DFT results

[DFT (LDA)] a parallel bilayer of H-WTe2 on PtS2 in AbC CaC stacking, sites lettered from the bottom, anions in capitals, strained to a common lattice (remark: not checked against measurements): energy relative to AbC AbA stacking = 77.39 meV per unit cell, interlayer spacing between the facing atomic planes = 3.836 Å, electrostatic potential step (vacuum above minus below) = 162.7 mV
[PBE0-D3(BJ) on r²SCAN+rVV10 geometries] amorphous phase of In2O3, reaction In-O + NH3 → In-NH2 + H-O of one molecule with one In-O bond, at one 2.21 Å bond picked for a low transition state, with the attacked In bonded to 5 O, and the leaving O to 4 In at angles of 86°, 94° and 146° to the bond (remark: a learned potential made the glass): computed gap of the cell at Γ (before the molecule comes) = 2.75 eV, computed gap of the cell at Γ (with the molecule beside it, before it reacts) = 2.85 eV, computed gap of the cell at Γ (at the transition state) = 2.48 eV, computed gap of the cell at Γ (in the product) = 2.72 eV